First-principles data

1. Ga₄InZn₃Ca₂ in P-4m2, no. 115, neutral H at an interstitial site, 30-atom cell, chemical potentials of the pure elements: LDA (remark: doubtful: it includes the strain energy of another functional's geometry) energy of formation -0.09 eV
2. In2NAs in P1, neutral N vacancy (site 2 of 3), 24-atom cell, from the pure elements: HSE06 energy of formation 1.12 eV
3. Pd₃PtMg₂ in Cmmm, no. 65, neutral Pd vacancy defect (next to 4 Mg, 4 Pd and 4 Pt), 36-atom cell, chemical potentials of the pure elements: PBEsol energy of formation 1.60 eV
4. ordered In₀.₆₂₅Ga₀.₃₇₅As in P3m1, no. 156, neutral Ga-on-In antisite (site 3 of 3), 32-atom cell, chemical potentials of the pure elements: optB86b-vdW (remark: doubtful: it includes the strain energy of another functional's geometry) energy of formation -0.29 eV
5. B7P4AsSb2 in Cm, neutral Li interstitial, 42-atom cell, from the pure elements: r²SCAN+D3(BJ) (remark: doubtful: it includes the strain energy of another functional's geometry) energy of formation 1.25 eV
6. PbFCl-type calcium hydride chloride, neutral H vacancy defect, 48-atom cell, chemical potentials of the pure elements: PET-OMat-S+D3(BJ) (machine-learned potential) energy of formation 1.43 eV
7. Ir₇Zr in Fm-3m, no. 225, neutral Ir vacancy defect (next to 12 Ir), 32-atom supercell, Ir-rich conditions: vdW-DF-cx (remark: doubtful: it includes the strain energy of another functional's geometry) energy of formation 3.50 eV
8. Pt₂Ca₃Ge₃ in P2₁/m, no. 11, neutral native Pt interstitial, 32-atom cell, chemical potentials of the pure elements: PET-OMAD-S (machine-learned potential) energy of formation 0.39 eV
9. ZnCu₂Zr₂ in P4/mbm, no. 127, neutral Zr vacancy defect, 30-atom cell, chemical potentials of the pure elements: BEEF-vdW (remark: doubtful: it includes the strain energy of another functional's geometry) energy of formation 2.02 eV
10. ZrHf₃S₄Se₄ in P2/m, no. 10, neutral Se vacancy defect (next to 1 Hf and 2 Zr), 24-atom cell, chemical potentials of the pure elements: rVV10 energy of formation 3.38 eV
11. Hf₅Te₈ in C2/m, no. 12, neutral Hf vacancy defect (site 1 of 3), 26-atom supercell, Hf-rich conditions: HSE06 (remark: doubtful: it includes the strain energy of another functional's geometry) energy of formation 0.21 eV
12. Sn₃Pd₄ScBa₂ in P-4m2, no. 115, neutral Sc-on-Sn antisite (5-fold site), 30-atom cell, chemical potentials of the pure elements: PET-OMat-S (machine-learned potential) energy of formation 0.49 eV
13. Fe₃NbLi₄O₁₂ in P2, no. 3, neutral Fe vacancy defect (site 3 of 3), 40-atom cell, chemical potentials of the pure elements: HSE06 (remark: not the ground state; doubtful: it includes the strain energy of another functional's geometry) energy of formation 11.84 eV
14. Al₈Fe₄Zr in I4/mmm, no. 139, neutral Al vacancy defect (14-fold site), 26-atom cell, chemical potentials of the pure elements: PET-OMat-S (machine-learned potential) energy of formation 2.12 eV
15. Zr₆HfSc in Amm2, no. 38, neutral Hf-on-Sc antisite, 32-atom cell, chemical potentials of the pure elements: r2SCAN energy of formation 0.10 eV
16. Pt₃HfMg₂ in P-3m1, no. 164, neutral Mg vacancy defect (next to 3 Hf, 3 Mg and 8 Pt), 36-atom cell, chemical potentials of the pure elements: r²SCAN-L (remark: doubtful: it includes the strain energy of another functional's geometry) energy of formation 2.15 eV